DFT results

r2SCAN predicts that interstitial N at the coincidence interface of RhAl(110) with O-terminated α-quartz SiO2(0001) (one solute atom per 1.25 nm², matched at 10:6 surface cells, rotated by 0°, SiO2 strained by 0.9% and -1.1%) (remark: not checked against measurements; an idealized interface, with no sites tried inside the SiO2; the partner has distorted; the conductor would break within itself first; the fracture surfaces are metastable; the bare oxygen-rich face may have a lower form) has a free-surface segregation energy from an interstitial site in bulk RhAl (negative if bound) (solute on the RhAl fracture surface) of -3.41 eV.